| Crystal | Symmetry | Case | Functional | Remark | ΔE vs. P2/m order [meV per atom] |
|---|---|---|---|---|---|
| ordered Ge0.75Si0.25O2 | Cc | - | rigid-ion Morse (force field) | - | 0.886 |
| ordered Ta1.5Nb0.5C | Cm | - | WC | doubtful: it includes the strain energy of another functional's geometry | -0.069 |
| ZrPtS4 | P2/c | - | PET-OMAD-S+D3(BJ) (machine-learned potential) | - | -2.599 |
| TaNbO5 | Cm | - | MACE-MPA-0 (machine-learned potential) | - | 0.854 |
| ordered Sn0.25Si0.75O2 | C2/m | chemically ordered, Cm | GGA-PBEsol | - | -8.748 |
| ordered SnS1.5Se0.5 | Cm | chemically ordered, Cm | HSEsol | doubtful: it includes the strain energy of another functional's geometry | 0.141 |
| ordered W0.75Mo0.25 | C2/m | chemically ordered, Immm | PET-OMAD-S (machine-learned potential) | - | -1.170 |
| ScInAl2N4 | Imma | Imma-ordered, unlike-pair fraction 62% | LDA | doubtful: it includes the strain energy of another functional's geometry | 63.98 |
| ordered Ta0.5Nb0.5W | C2/m | C2/m-ordered, unlike-pair fraction 44% | SCAN | doubtful: it includes the strain energy of another functional's geometry | -2.463 |
| HfZr2N3 | P2_1/m | - | LDA | doubtful: it includes the strain energy of another functional's geometry | -2.990 |
| WMo3 | C2/m | Immm order | PET-OMat-S (machine-learned potential) | - | -1.438 |
| CoNiAl2 | Pmmm | - | MEAM (force field) | - | 0.450 |